We ran r2SCAN+rVV10 on the reaction Ga-O + NH3 → Ga-NH2 + H-O of one molecule with one Ga-O bond in Ga2O3 with an amorphous structure (for one 1.88 Å Ga–O linkage taken as typical, its target Ga having 4 bonds to O and its leaving O bridging 3 Ga at 123° and 136° to the linkage, with the molecule at the site before reaction) (remark: a learned potential made the glass; other bonds change too) and found that its separation between the Ga under attack and the departing O is 1.85 Å, its internuclear distance r between the attacked gallium and the nitrogen of the attacking molecule is 2.89 Å, its N–H distance (N from the molecule, H the transferred atom) is 1.02 Å and its distance between the leaving O and the transferred H is 3.13 Å.